DFT results

Within LAK, CaMgPt6O8 (space group Pm-3) (+3% biaxial strain in the (110) plane) is found to have a theoretical E<sub>gap</sub> of 0.00 eV.
C4 Mo1 Ta2 V1 (space group #12) (+2% biaxial strain in (001), no Poisson relaxation) was studied in PBEsol, where its theoretical E<sub>gap</sub> equals 0.00 eV.